Calculations on F in an interstitial position (F$_{\mathrm{i}}$) in CuAl [C2/m] (displacing one copper atom from its site, cell setting with β = 125°) with DFT (PBEsol) (remark: not checked against measurements; a lower pair with a displaced host atom isn't counted) yield a formation energy relative to that of F's most stable site (extreme Cu-rich limit, where a native defect costs no energy) of 0.12 eV, a formation energy relative to that of F's most stable site (extreme Al-rich limit, where a native defect costs no energy) of 0.58 eV and a formation energy relative to that of F's most stable site (chemical potentials midway between their two extremes) of 0.35 eV.